DFT results

At the RPBE//rev-vdW-DF2 level, the elementary step CH₃CH(CH₃)OH* → CH₃CH(CH₂)OH* + H* on CO-covered Ru(0001) with 9.8 preadsorbed CO per nm² (in-plane cell area 1.02 nm²) (remark: the reactant is unbound in this method, so this means little) shows an intrinsic activation energy of the surface step, from the adsorbed reactant of 1.43 eV.
According to DFT (r2SCAN), a Zn atom (bonded to 5 O; 2.09 Å from the defect) at an O vacancy (charge +2; the missing O was bonded to 1 In and 3 Zn; nearest metals Zn at 2.0 Å, Zn at 2.1 Å, Zn at 2.5 Å, In at 2.8 Å and In at 2.9 Å) in indium zinc oxide (amorphous, 1 In per 2 Zn) (remark: such values missed their lab check; a learned potential made the glass; includes a lasting rearrangement of the glass) has a nuclear quadrupole coupling constant C_Q of ⁶⁷Zn of 17.3 MHz and an EFG asymmetry parameter η of 0.28.
At the optB86b-vdW on r2SCAN geometries level, the Sbᵢ defect in niobium(IV) carbide (Fm3̄m, cubic) (remark: not checked against measurements; it pushes an atom of C off its site) shows a solution energy of Sb relative to bulk Sb of 11.21 eV.
According to DD-r2SCAN, the (B(Si)–B(Si)) defect complex in sinoite (disilicon dinitride oxide) (most stable geometry for each charge state) (remark: the pair may not be bound; not checked against measurements) has a trace of the relaxation volume tensor for q = -2, EF at the VBM of -12.8 Å3, a charge-state -2 relaxation volume, Fermi level pinned to the conduction band edge of -33.1 Å3, a biaxial strain coefficient of the formation energy ((001) plane, tensile strain positive) in charge state -2, Fermi energy at the valence-band maximum of 190 meV/% and a strain sensitivity of the charged-state formation energy at the VBM, q = -2, uniaxial tensile stress along [100], signed per unit tensile strain of 39 meV/%.
At the HSE06 ΔSCF on r2SCAN+rVV10 geometries level, a C atom (in C7H19N2Sn; bonded to 3 H and C; one of 2 alike) of the adsorbed product of the step O-H* + Sn(iPr)(NMe2)3 → O-Sn(iPr)(NMe2)2* + HNMe2 on hydroxylated w-ZnO(0001) with a bridging OH coverage of 5.6 nm⁻² (adsorbate coverage of 0.92 per nm²) (remark: its lab check passed, but had no case like this; the slab has an unscreened polarization field; the slab's own field lowers the top's lines by roughly 0.2 eV against the substrate's; the product may have lower forms) shows a binding energy Eb of the carbon 1s level with respect to the vacuum level of the surface without adsorbates (calibrated to one measured line) of 288.94 eV.
At the DFT (r2SCAN) level, gallia (C2/m, monoclinic) (β-Ga2O3 structure, b < c < a, β = 104°, uniaxial strain perpendicular to (010), in-plane lattice parameters fixed) (remark: not checked against measurements; in r2SCAN an instability sets in before the peak) shows an ideal strength with lateral strains fixed at zero (first peak in true stress) of 34.3 GPa, an engineering tensile strain at peak stress of 21 % and an ideal strength divided by the uniaxial-strain modulus of 0.097.
According to r2SCAN+rVV10, a Si dangling bond (backed by two Si and one O) near the interface of HfO2 on Si(001) (0.4 Å into the Si from interface 1, the upper (001) face of Si against HfO2, total charge 0, reaction: Si-H + H2O → Si-OH + H2) (remark: one path at one site in one model; the reactants have a lower arrangement; the start differs between HSE06 and r2SCAN; not checked against measurements) has an energy of reaction (final minus initial state) of -1.09 eV.
At the DFT (r2SCAN) level, the (Al(Sc)–F(O)) defect complex in cubic scandium(III) oxide (charge q = -1, host site Sc (CN 6, d(Sc–O) = 2.12 Å)) (remark: such values missed their lab check, which had only other elements) shows a Sc 2p XPS binding energy shift from the pristine host (initial-state approximation, one atom 5.2 Å away from the defect center) of -0.80 eV and a Sc 2p XPS binding energy shift from the pristine host (initial-state approximation, one atom 6.2 Å away from the defect center) of -0.39 eV.
At the harmonic transition-state theory on r2SCAN+rVV10//rev-vdW-DF2 level, the reaction CO2* → CO* + O* on Ni-terminated δ-Ni2Si(100) (axes b < a < c) precovered with 5.7 CO per nm² (1.05 nm² cell) (remark: the same calculation in rev-vdW-DF2 missed its lab check on clean surfaces' barriers; the layer rearranges into a higher form than its reference, and a lower one may exist) shows a log10 of the rate constant of the forward reaction in s⁻¹ at 200 °C of 5.1, a log10 of the rate constant of the forward reaction in s⁻¹ at 300 °C of 6.1, a log10 of the rate constant of the forward reaction in s⁻¹ at 400 °C of 6.9, a log₁₀(k_−1/s⁻¹), reverse step, per site with θ = 1 for each reacting adsorbate, T = 300 °C of -0.3 and a common logarithm of the reaction probability per surface collision from the gas phase at 300 °C, layer blocking not included of -5.2.
According to hybrid DFT (HSE06), the (Ta(Zr)–V(O)) defect complex in monoclinic zirconium oxide (P2₁/c, monoclinic) (charge 0, spin 1/2, on the O site with 4 Zr at a mean 2.21 Å, about C1 symmetry, nucleus: Ta with 6 O at 2.03 to 2.22 Å, part of the defect and with the most spin) (remark: transition-metal guests' couplings missed their lab check; much of the isotropic part may be the PAW potential's error; the PAW potential made test molecules' isotropic parts too large; the orbital term is left out, and may be large; the isotropic part lacks core polarization; in a test radical the isotropic part was over 25% off the all-electron value) has an A(¹⁸¹Ta) principal component (smallest in magnitude) of -163 MHz, a ¹⁸¹Ta hyperfine matrix eigenvalue with the middle absolute value of -217 MHz and a ¹⁸¹Ta hyperfine tensor principal value of largest magnitude of -356 MHz.
According to rev-vdW-DF2, Co(acac)3 adsorbed on Co/Si-terminated CoSi(100) precovered with 10.2 H per nm² (1.56 nm² cell, acac: acetylacetonate) (remark: this method missed its lab check on clean surfaces) has an adsorbate binding energy (negative = attractive) of -0.70 eV.
At the ωB97M-V/SMD//B3LYP-D4 level, TS2 for cleavage of the In–N bond of the InN model cluster In(OH)F(H₂O)-NHIn(OH)₂(H₂O) by H₃PO₄ in water (3 further explicit waters, etchant at 1 mol/L, a path on which the metal first binds the new group; at this point: In-N breaks and H transfer) shows a WBI(In–N_leaving) of 0.11, a partial charge on the central In from IAO population analysis of 1.62 e and a leaving N atom charge (IAO) of -1.02 e.
At the hybrid DFT (HSE06) level, a defect pair of a C antisite on the Si site and a substitutional vanadium impurity at the Si site in 4H-carborundum (4H polytype, charge 0, spin 1/2, on the quasi-cubic site of Si and the quasi-cubic site of Si, about C1 symmetry, nucleus: Si with 4 C at 1.87 to 1.89 Å, 3.06 Å from the atom with the most spin) shows a spin density integrated over the atom's Voronoi cell of 0.010 electrons, a PAW-sphere s spin population of the atom of 0.004 electrons and an atomic p spin population ρp (PAW sphere) of 0.005 electrons.
At the PBEsol ΔSCF on r2SCAN+rVV10 geometries level, a surface Hf atom (bonded to 6 O; 1.7 Å below the adsorbate-free surface's top heavy atom) beside the adsorbed product of the step O-H* + O-Hf(NEtMe)3* → (O)2Hf(NEtMe)2* + HNEtMe (earlier: Hf(NEtMe)4 binds at O-H and loses NEtMe as HNEtMe) on amorphous HfO2 with 6.7 OH per nm² (coverage 0.84 per nm²) (remark: its lab check passed, but had no case like this; one small patch, and a learned potential made the glass; its calibration, in a metal, may not carry over; the product may have lower forms; less sure for a transition metal in a compound) shows a binding energy Eb of the hafnium 4f7/2 level with respect to the vacuum level of the surface without adsorbates (calibrated to one measured line) of 20.15 eV.
According to DFT (r2SCAN), a K dopant on a Zn site in MgZnO<sub>2</sub> (Pmc2<sub>1</sub>, no. 26) (an ordered alloy) has a shortest K–O bond length, q = 0 of 2.37 Å and a displacement of K from the lattice site in charge state 0 of 0.16 Å.
At the transition-state theory on r2SCAN+rVV10 level, the reaction La-O + H2 → La-H + H-O of one molecule with one La-O bond in amorphous La2Si2O7 (at one 2.64 Å bond picked as typical, with the attacked La bonded to 8 O, and the leaving O to 1 Si and 3 La at angles of 94°, 98° and 113° to the bond) (remark: not checked against measurements; a learned potential made the glass; other bonds change too; the search is unsure in glasses with a metal; the attacked bond doesn't fully break; no tunnelling or back reaction) shows a log10 of the first-order rate constant in s⁻¹ at 400 °C for a molecule adjacent to the bond of -2.9, a decadic logarithm of the rate in s⁻¹, normalised per bond, with the dissolved molecules in equilibrium with 1 bar of gas at 400 °C of -9.9, a log10 of the first-order rate constant in s⁻¹ at 900 °C for a molecule adjacent to the bond of 3.5 and a decadic logarithm of the rate in s⁻¹, normalised per bond, with the dissolved molecules in equilibrium with 1 bar of gas at 900 °C of -3.0.